Simulation summary

Compound & Space group & Method & Result & observed \\
\hline
orthorhombic CuCNH$_2$S$_2$ & P2$_1$2$_1$2$_1$, No. 19 & hybrid DFT (HSE06) & electronic permittivity 4.62; refractive index 2.15; birefringence 0.402; reflectance below the gap 0.133; electronic polarisability 12.2 Å³ per formula unit & - \\
wurtzite gallium phosphide & - & hybrid DFT (HSE06) & electronic permittivity 8.75; refractive index 2.96; birefringence 0.060; reflectance below the gap 0.245; electronic polarisability 6.97 Å³ per formula unit & GaP (F-43m): electronic permittivity = 9.075 (single crystal), refractive index = 3.31 \\
trigonal MgZnW$_2$N$_4$ & P$\bar{3}$m1, No. 164 & DFT (r2SCAN) & electronic permittivity 10.8; ionic permittivity 10.8; refractive index 3.29; birefringence 0.917; reflectance below the gap 0.285; electronic polarisability 14.3 Å³ per formula unit & - \\
orthorhombic Ca$_4$Bi$_6$O$_{13}$ & Amm2, No. 38 & hybrid DFT (HSE06) & electronic permittivity 4.72; refractive index 2.17; birefringence 0.197; reflectance below the gap 0.137; electronic polarisability 49.5 Å³ per formula unit & - \\